| Compound | Space group | Case | Functional | Result |
|---|---|---|---|---|
| CoOsGe2 (100) surface | P21, No. 4 | slab: large | r²SCAN | r²SCAN adsorption energy of N 0.35 eV; r²SCAN adsorption energy of O 0.13 eV; difference in adsorption energies (N minus O) at the r²SCAN level 0.22 eV |
| Ce2ZrN3 (10-12) surface | P-3m1, No. 164 | - | r²SCAN | r²SCAN adsorption energy of N -0.59 eV |
| CoNi2Os2Pt4 (109) surface | I4/mmm, No. 139 | slab: large | r²SCAN | r²SCAN adsorption energy of N -0.68 eV; r²SCAN adsorption energy of O -0.12 eV; difference in adsorption energies (N minus O) at the r²SCAN level -0.56 eV |
| FeIr2Be | Fm-3m | (110) surface, slab: large | r²SCAN | r²SCAN adsorption energy of N -0.58 eV; r²SCAN adsorption energy of O -0.44 eV; difference in adsorption energies (N minus O) at the r²SCAN level -0.14 eV |
| LaNi2Zn3 (10-10) surface | P6/mmm, No. 191 | - | r²SCAN | r²SCAN adsorption energy of N -1.49 eV |
| Tc3P (100) surface | C2/m, No. 12 | slab: large | r²SCAN | r²SCAN adsorption energy of N -1.25 eV; r²SCAN adsorption energy of O -0.90 eV; difference in adsorption energies (N minus O) at the r²SCAN level -0.35 eV |
| HfTaC2 (10-14) surface | R-3m, No. 166 | - | r²SCAN | r²SCAN adsorption energy of N 0.30 eV |
| OsIr (101) surface | P4/mmm, No. 123 | slab: large | r²SCAN | r²SCAN adsorption energy of N -1.11 eV; r²SCAN adsorption energy of O -0.17 eV; difference in adsorption energies (N minus O) at the r²SCAN level -0.94 eV |
| MnFe4Al (001) surface | Pmma, No. 51 | slab: large | r²SCAN | r²SCAN adsorption energy of N -1.26 eV; r²SCAN adsorption energy of O -1.11 eV; difference in adsorption energies (N minus O) at the r²SCAN level -0.15 eV |
| Tc3CoGe4 (10-11) surface | R3, No. 146 | slab: large | r²SCAN | r²SCAN adsorption energy of N -0.39 eV; r²SCAN adsorption energy of O -0.41 eV; difference in adsorption energies (N minus O) at the r²SCAN level 0.03 eV |
| Ru3B2 (0001) surface | P-62m, No. 189 | slab: large | r²SCAN | r²SCAN adsorption energy of N -1.69 eV; r²SCAN adsorption energy of O -1.17 eV; difference in adsorption energies (N minus O) at the r²SCAN level -0.52 eV |
| Eu4MgC3P2 (010) surface | Pnma, No. 62 | - | r²SCAN | r²SCAN adsorption energy of N 0.18 eV |
| CoIr2Zn (0001) surface | P-6m2, No. 187 | slab: large | r²SCAN | r²SCAN adsorption energy of N -0.29 eV; r²SCAN adsorption energy of O 0.24 eV; difference in adsorption energies (N minus O) at the r²SCAN level -0.53 eV |
| Y2Tc3Ga (0001) surface | P63/mmc, No. 194 | - | r²SCAN | r²SCAN adsorption energy of N -1.53 eV; r²SCAN adsorption energy of O -1.27 eV; difference in adsorption energies (N minus O) at the r²SCAN level -0.27 eV |
| YSe (01-12) surface | R3m, No. 160 | - | r²SCAN | r²SCAN adsorption energy of N -1.32 eV |
| Al4BiSb3 | I-42m | (102) surface | r²SCAN | r²SCAN adsorption energy of N 0.31 eV |
| Co2Ir5Zn (0001) surface | P-6m2, No. 187 | slab: large | r²SCAN | r²SCAN adsorption energy of N -0.27 eV; r²SCAN adsorption energy of O 0.30 eV; difference in adsorption energies (N minus O) at the r²SCAN level -0.56 eV |
| Co5Rh16Ge7 (100) surface | P4/mmm, No. 123 | slab: large | r²SCAN | r²SCAN adsorption energy of N 0.07 eV; r²SCAN adsorption energy of O 0.60 eV; difference in adsorption energies (N minus O) at the r²SCAN level -0.53 eV |
| RuIr (102) surface | P4/nmm, No. 129 | slab: large | r²SCAN | r²SCAN adsorption energy of N -1.40 eV; r²SCAN adsorption energy of O -0.63 eV; difference in adsorption energies (N minus O) at the r²SCAN level -0.77 eV |
| MnFeOs2 (100) surface | Ama2, No. 40 | - | r²SCAN | r²SCAN adsorption energy of N -1.31 eV |
| Ru4B3 | P63mc | (0001) surface, slab: large | r²SCAN | r²SCAN adsorption energy of N -1.72 eV; r²SCAN adsorption energy of O -1.42 eV; difference in adsorption energies (N minus O) at the r²SCAN level -0.30 eV |
| Co2Ir3Zn3 (0001) surface | P-6m2, No. 187 | slab: large | r²SCAN | r²SCAN adsorption energy of N -0.74 eV; r²SCAN adsorption energy of O -0.09 eV; difference in adsorption energies (N minus O) at the r²SCAN level -0.65 eV |